DFT results

Within PW91, a sheet of BiSBr is found to have an ionization potential of 6.82 eV.